First-principles data

r²SCAN+rVV10 gives NiSe2TeY4 (#10) a mean Bader effective charge Q_B of Y of 1.67 e, a mean Bader effective charge Q_B of Ni of -2.12 e, a mean Bader effective charge Q_B of Te of -1.49 e and a mean Bader effective charge Q_B of Se of -1.53 e.
r²SCAN+rVV10 gives Ag5Br4F2 (#12) a ⟨V_Bader⟩(Ag) of 18.9 Å^3, a ⟨V_Bader⟩(Br) of 31.6 Å^3 and a ⟨V_Bader⟩(F) of 14.8 Å^3.